| Formula | Case | Functional | Remark | Result |
|---|---|---|---|---|
| bare amorphous HfO2 surface | reaction Ru(tmm)(CO)3 → RuC7H6O3* (in which its C bonds to the surface's O; Ru(tmm)(CO)3 = tricarbonyl(trimethylenemethane)ruthenium), 1.19 nm² cell | ωB97M-V//r2SCAN+rVV10 | r2SCAN+rVV10 missed its lab check on barriers; one patch of a glass that a learned potential made; the adsorbed molecule has a nearly broken bond | activation barrier from the adsorbed state 0.38 eV |
| (2×1) oxygen-covered W(110) surface (½ ML in threefold sites) | HfCl4 adsorbed on a full inhibitor layer of aniline (bound by aniline → C6H6N* + ½ H2; 3.5 per nm²), 1.70 nm² cell, gas at 10 Pa | transition-state theory on optB88-vdW//r2SCAN+rVV10 | not checked against measurements; with estimated vibrations | log10 θ_mol,eq (fractional, non-reactive) at 250 °C -8.7 |
| bare Ru(0001) | reaction Ru(EtCp)2 → C14H17Ru* + H* (by C-H scission; Ru(EtCp)2 = bis(ethylcyclopentadienyl)ruthenium) at a full inhibitor layer of (dimethylamino)dimethyl(3,3,3-trifluoropropyl)silane (bound by SiMe2(C2H4CF3)(NMe2) → SiC7H15NF3* + ½ H2; 1.9 per nm²), less one molecule per cell,, 1.57 nm² cell | rev-vdW-DF2//r2SCAN+rVV10 | not checked against measurements | reaction energy to the adsorbed products, relative to the separated reactants -1.21 eV |
| methylated amorphous SiO2 (a model of SiOCH), with 2.8 Si-CH3 and 1.4 OH per nm², carrying the product of O-H* + Ru(acac)2(CO)2 → O-Ru(acac)(CO)2* + Hacac | reaction Ru(acac)(CO)2* + H2 → RuH(CO)2* + Hacac, 1.45 nm² cell, gas at 10 Pa | transition-state theory on r2SCAN+rVV10 | not checked against measurements; one patch of a glass that a learned potential made; the slab may have a lower form | common logarithm of the net per-site reaction rate in s⁻¹ at 150 °C, competition from other reactions ignored -2.1; common logarithm of the net per-site reaction rate in s⁻¹ at 250 °C, competition from other reactions ignored -1.2; common logarithm of the net per-site reaction rate in s⁻¹ at 350 °C, competition from other reactions ignored -0.6; common logarithm of the net per-site reaction rate in s⁻¹ at 450 °C, competition from other reactions ignored -0.2 |